{"compound": "a-SiO₂ with CH₃ bonded to surface Si at 4.1 groups/nm²", "system": "C atom (in a molecule with no bond to the surface; bonded to 4 C) of intact adsorbed dicobalt hexacarbonyl tert-butylacetylene, coverage 0.69 per nm²", "method": "r2SCAN ΔSCF on r2SCAN+rVV10 geometries", "remark": "not checked against measurements; one small patch, and a learned potential made the glass", "core-level C 1s binding-energy shift (relative to C bonded to 4 C in gaseous CCTBA) [eV]": -0.97, "initial-state part of the C 1s shift (relative to C bonded to 4 C in gaseous CCTBA) [eV]": -0.44, "final-state (screening) part of the C 1s shift (relative to C bonded to 4 C in gaseous CCTBA) [eV]": -0.53}